r2SCAN+rVV10 run on Si(100)-(2×1), with one OH and one H on each dimer, and every OH on the same side of the row, reaction O-H* + O-SiH2(NEt2)* → (O)2SiH2* + HNEt2 (later ligand exchange; following O-H* + SiH2(NEt2)2 → O-SiH2(NEt2)* + HNEt2; the grafted Si is bonded to one O of the surface), 1.18 nm² cell finished: saddle-point distance R(H···N) of the bond formed in the reaction = 1.05 Å, saddle-point distance R(Si···O) of the bond formed in the reaction = 2.40 Å, TS bond length of the scissile O-H bond = 1.63 Å, TS bond length of the scissile Si-N bond = 1.88 Å
r2SCAN+rVV10 run on hydroxylated α-cristobalite SiO₂(101) with 4.9 single silanols per nm², reaction O-H* + V(NEtMe)4 → O-V(NEtMe)3* + HNEtMe (first ligand exchange), 1.63 nm² simulation cell (remark: the saddle covers only a later part of the step) finished: TS distance between the H and N atoms that become bonded = 1.04 Å, TS distance between the V and O atoms that become bonded = 2.78 Å, TS bond length of the O–H bond that is cleaved = 1.75 Å, TS bond length of the V–N bond that is cleaved = 2.10 Å, lower bound on the TS imaginary frequency = 47 cm⁻¹
r2SCAN+rVV10 run on hydroxylated w-ZnO(101̄0) (3.0 terminal OH, 3.0 bridging OH and 3.0 H₂O per nm²), reaction O-H* + SiH(NMe2)3 → O-SiH(NMe2)2* + HNMe2 (first ligand exchange), 1.34 nm² simulation cell finished: TS distance between the H and N atoms that become bonded = 1.35 Å, TS distance between the Si and O atoms that become bonded = 1.80 Å, TS bond length of the O–H bond that is cleaved = 1.21 Å, TS bond length of the Si–N bond that is cleaved = 1.88 Å, lower bound on the TS imaginary frequency = 833 cm⁻¹
r2SCAN+rVV10 run on GaAs(110) surface with every top-layer Ga capped by one OH and every top-layer As capped by one H, reaction O-H* + SiH3(NiPr2) → O-SiH3* + HNiPr2 (first ligand exchange), 1.35 nm² simulation cell finished: TS distance between the H and N atoms that become bonded = 1.21 Å, TS distance between the Si and O atoms that become bonded = 2.28 Å, TS bond length of the O–H bond that is cleaved = 1.28 Å, TS bond length of the Si–N bond that is cleaved = 1.84 Å, lower bound on the TS imaginary frequency = 878 cm⁻¹